Computed values

Calculations on LaYBi [#129] with PBEsol yield a compression modulus of 56 GPa.

With r2SCAN, we obtain for diindium sulfide [#11] a compression modulus of 43 GPa.

Calculations on ordered Sn0.6Si0.2Ge0.2 [#44] with PET-OMAD-S (machine-learned potential) yield a compression modulus of 50 GPa.

With HSE06, we obtain for Hg2ZnCd3S2Se4 [#1] a compression modulus of 55 GPa.

With PBEsol, we obtain for K2TlAgH4 [#44] a compression modulus of 22 GPa.

Calculations on MnFe2Ge [#216] with r2SCAN (remark: doubtful) yield a compression modulus of 134 GPa.

Calculations on ordered AlP0.4Sb0.6 [#44] with PET-OMat-S (machine-learned potential) yield a compression modulus of 59 GPa.

With PBEsol, we obtain for FeCoNi4 [Pmm2] a compression modulus of 225 GPa.